First-principles data

Calculations on Sn2SiGeO8 (Pmmm) (-1% biaxial strain in the (001) plane) with rigid-ion Morse (force field) yield an energy difference ΔE with respect to the unstrained lattice of 3.884 meV per atom and a mean in-plane stress σ_∥ (positive = tensile) of -6.088 GPa.

With revTPSS, we obtain for Al2InScO6 (R3) (remark: doubtful: it includes the strain energy of another functional's geometry) a ΔE_f of -2.80 eV per atom.